Calculated properties

Crystal	Space group	Theory	Result
LaTiSbO₆	P-31c, No. 163	r²SCAN	mean Bader basin volume V_Bader of La 19.3 Å³; mean Bader basin volume V_Bader of Ti 6.8 Å³; mean Bader basin volume V_Bader of Sb 8.9 Å³; mean Bader basin volume V_Bader of O 14.6 Å³
Pd₂Pt₁₂B₅	C2/m, No. 12	r²SCAN	mean Bader basin volume V_Bader of Pd 15.2 Å³; mean Bader basin volume V_Bader of Pt 16.8 Å³; mean Bader basin volume V_Bader of B 5.7 Å³
Hf₆MnGe₂	P-62m, No. 189	r²SCAN	mean Bader basin volume V_Bader of Hf 17.2 Å³; mean Bader basin volume V_Bader of Mn 21.2 Å³; mean Bader basin volume V_Bader of Ge 24.9 Å³
Ag₃Zn₅	Cmmm, No. 65	r²SCAN	mean Bader basin volume V_Bader of Ag 17.6 Å³; mean Bader basin volume V_Bader of Zn 13.7 Å³
Ba₇InSb₂O₂	I4/mmm, No. 139	r2SCAN+rVV10	mean Bader basin volume V_Bader of Ba 29.6 Å³; mean Bader basin volume V_Bader of In 56.6 Å³; mean Bader basin volume V_Bader of Sb 59.6 Å³; mean Bader basin volume V_Bader of O 16.8 Å³
Ba2Sr4Ag	P2/m	r²SCAN	mean Bader basin volume V_Bader of Ba 68.9 Å³; mean Bader basin volume V_Bader of Sr 45.0 Å³; mean Bader basin volume V_Bader of Ag 60.6 Å³
Hf₂AsSe₂	R-3m, No. 166	r2SCAN+rVV10	mean Bader basin volume V_Bader of Hf 13.5 Å³; mean Bader basin volume V_Bader of As 25.0 Å³; mean Bader basin volume V_Bader of Se 30.9 Å³
CaFe₃N₃	P2₁/m, No. 11	r²SCAN	mean Bader basin volume V_Bader of Ca 11.5 Å³; mean Bader basin volume V_Bader of Fe 10.4 Å³; mean Bader basin volume V_Bader of N 13.0 Å³
La₄SeS₃	Cmmm, No. 65	r2SCAN+rVV10	mean Bader basin volume V_Bader of La 22.8 Å³; mean Bader basin volume V_Bader of Se 31.9 Å³; mean Bader basin volume V_Bader of S 28.2 Å³
ScMo₂Mn₉	C2, No. 5	r²SCAN	mean Bader basin volume V_Bader of Sc 11.6 Å³; mean Bader basin volume V_Bader of Mo 18.2 Å³; mean Bader basin volume V_Bader of Mn 14.3 Å³
C8H14	P21/c	r2SCAN+rVV10	mean Bader basin volume V_Bader of C 10.6 Å³; mean Bader basin volume V_Bader of H 6.9 Å³
Rh₂InAl	P4/mmm, No. 123	r²SCAN	mean Bader basin volume V_Bader of Rh 19.6 Å³; mean Bader basin volume V_Bader of In 14.9 Å³; mean Bader basin volume V_Bader of Al 5.3 Å³
IrCu₇Zn₄	P-1, No. 2	r²SCAN	mean Bader basin volume V_Bader of Ir 18.3 Å³; mean Bader basin volume V_Bader of Cu 11.9 Å³; mean Bader basin volume V_Bader of Zn 11.8 Å³
C₁₅H₁₃ClNO₂PSe	P-1, No. 2	r2SCAN+rVV10	mean Bader basin volume V_Bader of C 10.6 Å³; mean Bader basin volume V_Bader of H 6.5 Å³; mean Bader basin volume V_Bader of P 7.8 Å³; mean Bader basin volume V_Bader of O 16.4 Å³; mean Bader basin volume V_Bader of N 11.6 Å³; mean Bader basin volume V_Bader of Se 39.2 Å³
Sc₈Mg	Fmmm, No. 69	r²SCAN	mean Bader basin volume V_Bader of Sc 23.2 Å³; mean Bader basin volume V_Bader of Mg 29.1 Å³
C₁₂H₈CoN₈	P-1, No. 2	r2SCAN+rVV10	mean Bader basin volume V_Bader of Co 9.3 Å³; mean Bader basin volume V_Bader of C 9.8 Å³; mean Bader basin volume V_Bader of N 13.7 Å³; mean Bader basin volume V_Bader of H 6.3 Å³
C₁₅H₉BrClF₄IO₃	P-1, No. 2	r2SCAN+rVV10	mean Bader basin volume V_Bader of F 14.8 Å³
Rb2Ag3PaBr12	R-3m	r2SCAN+rVV10	mean Bader basin volume V_Bader of Rb 31.4 Å³; mean Bader basin volume V_Bader of Ag 19.2 Å³; mean Bader basin volume V_Bader of Pa 18.9 Å³; mean Bader basin volume V_Bader of Br 38.7 Å³
Sr₃SeF₃	R-3, No. 148	r²SCAN	mean Bader basin volume V_Bader of Sr 20.1 Å³; mean Bader basin volume V_Bader of Se 39.6 Å³; mean Bader basin volume V_Bader of F 17.1 Å³
K₂SrHgCl₆	R3, No. 146	r2SCAN+rVV10	mean Bader basin volume V_Bader of K 22.3 Å³; mean Bader basin volume V_Bader of Sr 18.6 Å³; mean Bader basin volume V_Bader of Hg 19.8 Å³; mean Bader basin volume V_Bader of Cl 35.4 Å³
Ca₃Au₄Zn₂Sn₂	P-3m1, No. 164	r²SCAN	mean Bader basin volume V_Bader of Ca 14.0 Å³; mean Bader basin volume V_Bader of Au 31.2 Å³; mean Bader basin volume V_Bader of Zn 19.6 Å³; mean Bader basin volume V_Bader of Sn 24.9 Å³
RbCo₂F₆	C2/m, No. 12	r2SCAN+U	mean Bader basin volume V_Bader of Rb 27.1 Å³; mean Bader basin volume V_Bader of Co 8.2 Å³; mean Bader basin volume V_Bader of F 15.6 Å³
Ti₂Te₃	P-31c, No. 163	r2SCAN+rVV10	mean Bader basin volume V_Bader of Ti 11.5 Å³; mean Bader basin volume V_Bader of Te 34.2 Å³
CsK₄Cl₅	Immm, No. 71	r2SCAN+rVV10	mean Bader basin volume V_Bader of Cs 37.3 Å³; mean Bader basin volume V_Bader of K 22.0 Å³; mean Bader basin volume V_Bader of Cl 39.8 Å³